Simulation summary

Calculations on the reaction HfCl4 → HfCl3* + Cl* (dissociative adsorption) on bare α-quartz SiO2(0001), closed by siloxane bridges (1.44 nm² cell) with HSE06-D3(BJ)//r2SCAN+rVV10 (remark: r2SCAN+rVV10 missed its lab check on barriers; a lower path may exist; another bond may react more easily; may be largely strain; the saddle may be that of another motion) yield an energy barrier of the reverse step of 0.55 eV.

With RPBE//r2SCAN+rVV10, we obtain for the etch step (*Si)3SiBr + HF(g) → (*Si)2SiBrF + *SiH (HF breaking the Si-Si back bond) on Si(111), with one Br on each top Si atom (1.15 nm² cell) (remark: r2SCAN+rVV10 missed its lab check on barriers; a higher saddle may lie on the way; other bonds change too; the product probably lies well above its usual form) an Ea (reverse) of 1.55 eV.